Simulation summary

* amorphous Si₃N₄ surface with 4.3 NH₂ nm⁻² and 4.3 NH nm⁻², (dimethylamino)trimethylsilane adsorbed, supercell area 1.16 nm², p_gas = 10 Pa: transition-state theory on r²SCAN+rVV10 (remark: not checked against measurements; one patch of a glass that a learned potential made; the slab has a lower form) log10 θ_mol,eq (fractional, non-reactive) at 250 °C -7.7
* bare Cu(111), H2O adsorbed on a full inhibitor layer of ethanol (bound by EtOH → C2H5O* + ½ H2; 4.7 per nm²), 1.48 nm² cell, gas at 10 Pa: transition-state theory on optB88-vdW//r²SCAN+rVV10 (remark: r2SCAN+rVV10 missed its lab check on layers' densities and losses; includes a rearrangement of the surface) log10 θ_mol,eq (fractional, non-reactive) at 250 °C -8.2
* bare W(110) slab, MoCl5 adsorbed on a full inhibitor layer of hexafluoroacetylacetone (enol) (bound by Hhfac → C5HO2F6* + ½ H2; 2.0 per nm²), less one molecule per cell,, supercell area 1.48 nm², p_gas = 10 Pa: transition-state theory on optB88-vdW//r²SCAN+rVV10 (remark: not checked against measurements; with estimated vibrations) log10 θ_mol,eq (fractional, non-reactive) at 400 °C 0.0
* amorphous HfO₂ film surface with an areal OH density of 6.7/nm², dichlorobis(cyclopentadienyl)hafnium adsorbed, supercell area 1.19 nm², p_gas = 10 Pa: transition-state theory on r²SCAN+rVV10 (remark: not checked against measurements; one patch of a glass that a learned potential made) log10 θ_mol,eq (fractional, non-reactive) at 250 °C -1.7
* amorphous SiO₂ film surface with an areal OH density of 4.1/nm², pivalic acid adsorbed, supercell area 1.45 nm², p_gas = 10 Pa: transition-state theory on optB88-vdW//r²SCAN+rVV10 (remark: not checked against measurements; one patch of a glass that a learned potential made; the slab has a lower form) log10 θ_mol,eq (fractional, non-reactive) at 250 °C -1.1
* amorphous MoO3 with 4.1 OH per nm² (a model of molybdenum's native oxide), HfCl4 adsorbed on a full inhibitor layer of (dimethylamino)trimethylsilane (bound by SiMe3(NMe2) + H* → SiC3H9* + C2H7N; 2.7 per nm²), less one molecule per cell,, 1.46 nm² cell, gas at 10 Pa: transition-state theory on rev-vdW-DF2//r²SCAN+rVV10 (remark: not checked against measurements; one patch of a glass that a learned potential made; with estimated vibrations) log10 θ_mol,eq (fractional, non-reactive) at 250 °C -4.1
* bare TiN(100), C6H6 adsorbed, 1.16 nm² cell, gas at 10 Pa: transition-state theory on optB88-vdW//r²SCAN+rVV10 (remark: not checked against measurements) log10 θ_mol,eq (fractional, non-reactive) at 250 °C -4.4
* bare Mo(110), tricarbonyl(trimethylenemethane)ruthenium adsorbed on a full inhibitor layer of (dimethylamino)trimethylsilane (bound by SiMe3(NMe2) → SiC5H14N* + ½ H2; 2.0 per nm²), 1.54 nm² cell, gas at 10 Pa: transition-state theory on optB88-vdW//r²SCAN+rVV10 (remark: not checked against measurements; it binds more strongly between the inhibitors; its electronic state is in doubt; with estimated vibrations) log10 θ_mol,eq (fractional, non-reactive) at 250 °C -10.5